Simulation summary

r²SCAN run on BaMg2Sb2 [I4/mmm], Ca substituting for Mg, 1 in 18 finished: computed largest gap near E_F = 0.734 eV, computed HOMO-LUMO energy gap ΔE_HL = 0.734 eV
HSE run on TaCoGe [F-43m, cubic] finished: computed largest gap near E_F = 1.776 eV, computed HOMO-LUMO energy gap ΔE_HL = 1.776 eV
HSE03 run on AgBC4N4 [P-43m, cubic], Hf substitutional on Ag, 1 out of 4 finished: computed largest gap near E_F = 3.527 eV, M_tot per cell = 1 Bohr magnetons, maximum local spin moment = 0.420 Bohr magnetons
HSE run on Ta2O5 [Pmmn, orthorhombic], As substitutional on O (site 1 of 3), with 2.5% arsenic finished: computed largest gap near E_F = 1.723 eV, computed HOMO-LUMO energy gap ΔE_HL = 1.723 eV, M_tot per cell = 1 Bohr magnetons, maximum local spin moment = 0.422 Bohr magnetons [lab value: undoped Ta2O5 (phase not stated): band gap 3.9 eV]